First-principles data

When Na4Al2Sc2Te3Se5 in Cm, #8 is calculated with vdW-DF2 (remark: doubtful: it includes the strain energy of another functional's geometry), the E_mix (ref. Na2AlScTe4 and Na2AlScSe4, both P2/m) is 21.92 meV per atom.